[HSE06] indium gallium zinc oxide (P2/m, #10), nitrogen interstitial (N_{i}), Ga and Zn ordered in rows, charge +1, spin 1, about Cs symmetry, nucleus: O with 2 Ga at 1.87 to 2.06 Å and 2 Zn at 1.98 to 1.99 Å, 3.57 Å from the atom with the most spin (remark: this charge is never the stable one): ¹⁷O hyperfine coupling (Axx + Ayy + Azz)/3 = -3.27 MHz, ¹⁷O dipolar hyperfine coupling T (A∥ = a_iso + 2T) = -1.26 MHz, eQV_zz/h at the ¹⁷O nucleus = -2.56 MHz, asymmetry of the EFG tensor = 0.51, net spin within the atom's Voronoi cell = 0.015 electrons, site-projected net spin of s character (PAW sphere) = 0.001 electrons
[PBEsol] wurtzite Zn0.67Mg0.33O alloyed with Sr at 8.33% of the cation sites, no applied stress, one SQS realization with cell contents Zn28Mg16Sr4O48 (remark: not checked against measurements): electromechanical coupling coefficient k_t² = 14.5 %
[r²SCAN] β-trisilicon tetranitride, silicon-site vacancy (V_{Si}), charge -2, on the N site with 3 Si at 1.73 Å, atom: N with 2 Si at 1.62 to 1.63 Å, 1.9 Å from the defect: ground-state partial charge on nitrogen from Bader analysis = -2.22 e, N Bader charge variation ΔQ with respect to the perfect lattice = 0.09 e
[HSE06-D3(BJ)//r²SCAN+rVV10] α-AlF3(01-12) at the pentacoordinated surface site, reaction Al(CO)2* + 3 F* → Al vacancy + AlF3(CO)2(g) at a top Al atom (originally bonded to 5 F), 1.92 nm² slab cell (remark: not checked against measurements; a state may be metastable): ΔE_des of the etch product = 3.12 eV
[r²SCAN ΔSCF on r²SCAN+rVV10 geometries] clean Ru(0001) surface, C atom (bonded to 3 F and C; C-F 1.35 Å, C-C 1.52 Å) of intact adsorbed hexafluoroacetylacetone (enol), adsorbed at a surface density of 0.99 × 10¹⁴ per cm² (remark: not checked against measurements): core-level C 1s binding-energy shift (relative to C bonded to 3 F and C in gaseous Hhfac, 1.32, 1.34, 1.35 and 1.54 Å from its heavy neighbours, after adding the adsorbate-free surface's work function) = -2.60 eV, initial-state part of the C 1s shift (relative to C bonded to 3 F and C in gaseous Hhfac, 1.32, 1.34, 1.35 and 1.54 Å from its heavy neighbours, after adding the adsorbate-free surface's work function) = -0.33 eV, final-state (screening) part of the C 1s shift (relative to C bonded to 3 F and C in gaseous Hhfac, 1.32, 1.34, 1.35 and 1.54 Å from its heavy neighbours, after adding the adsorbate-free surface's work function) = -2.27 eV
[r²SCAN] titanium disilicide (Fddd, #70), C54, b < a < c, uniaxial strain ⊥ (001), transverse lattice vectors fixed (remark: past the first instability in r2SCAN): minimum acoustic wave modulus ρv_min² (12% strain in tension) = -531.1 GPa, minimum acoustic wave modulus ρv_min² (18% strain in tension) = -5.1 GPa
[r²SCAN+rVV10] one Mo atom on free-standing pristine monolayer 1H-WSe2, where it lands, in a periodic sheet of 81 atoms: E_HOMO − E_vac (atom side) = -4.30 eV, LUMO energy relative to the vacuum level on the atom's side = -3.68 eV
[B2GP-PLYP-D3(BJ)//ωB97X-D3(BJ)] gas-phase dissociative ionization e⁻ + CuCl(SMe2) → CuCl + Me2S⁺ + 2 e⁻ (remark: not checked against measurements): thermochemical reaction threshold ΔE(0 K) = 10.41 eV
[HSE06] alpha-quartz silicon(IV) oxide, silicon-site niobium (Nb_{Si}), charge -1, spin 1, about C2 symmetry, nucleus: O with 2 Si at 1.61 to 1.63 Å, 3.4 Å from the atom with the most spin, mean of 2 alike: ¹⁷O hyperfine coupling (Axx + Ayy + Azz)/3 = -0.55 MHz, ¹⁷O dipolar hyperfine coupling T (A∥ = a_iso + 2T) = -0.37 MHz, eQV_zz/h at the ¹⁷O nucleus = -5.46 MHz, asymmetry of the EFG tensor = 0.19, net spin within the atom's Voronoi cell = 0.009 electrons, p-orbital spin population in the atom's PAW sphere = 0.001 electrons
[HISS] beta-gallium sesquioxide, gallium-site lithium (Li_{Ga}), Ga site with 6 O ligands, mean bond length 2.00 Å, net spin moment 1 μB when the charge is -1 and 0 μB when it is -2, metastable geometry at charge -1 (remark: such values missed their lab check): vertical emission energy for radiative capture of an electron by the defect in charge state -1 = 2.04 eV, vertical photoionization energy for electron emission from charge state -2 = 4.70 eV
[PBE0-D3(BJ)//ωB97X-D3(BJ)] ZnBrI → ZnI + Br (gas phase) (remark: not checked against measurements): bond dissociation energy at 0 K = 3.75 eV
[r²SCAN+rVV10] a-SiCN:H with 21 at.% H (modeled as Si46N32C26H28), one Ar atom, lowest-energy site in one cell, centered 2.54 Å from the nearest atom of the pristine glass, shortest contact Ar–H 2.57 Å (remark: not checked against measurements; the glass is a bond-switching model): E(host + dissolved gas) − E(host) − E(free gas) = -0.30 eV, E_sol(with ZPE) − E_sol(without ZPE) = 0.01 eV
[PBEsol] bixbyite In2O3 (Ia-3), Ge on In's site, S6-symmetric In site, charge +1: on-site IFC of Ge (softest axis) = 15.6 eV/Å², intermediate principal value of the onsite force-constant tensor Φii of the germanium atom = 20.8 eV/Å², Ge self-force constant along the stiffest principal axis = 20.8 eV/Å²
[DD-r²SCAN] 4H-carborundum, silicon-site palladium (Pd_{Si}), h configuration on the Si sublattice, M(q = -1) = 3 μ_B, M(q = -2) = 2 μ_B: offset ΔQ of the potential energy curve minima for charge states -1 and -2 = 0.65 amu^½ Å, largest single-atom relaxation between charge states -1 and -2 = 0.08 Å
[PBE0-D3(BJ)] gaseous CoF: permanent electric dipole moment = 4.08 D, E(HOMO) = -6.04 eV, computed H-L gap = 2.81 eV, vibrational zero-point energy = 4.0 kJ/mol, standard-state entropy at 298 K = 232 J/(mol K), calculated harmonic wavenumber of the strongest IR absorption band = 666 cm-1
[r²SCAN+rVV10] initially bare Mo(100), after adsorbing 1.3 N per nm², reaction NH3(g) → N(surface) + 3/2 H2(g), 0.79 nm² cell (remark: this method missed its lab check; r2SCAN+rVV10's magnetism here may be an artefact): mean ΔE_rxn from zero up to this coverage = -1.49 eV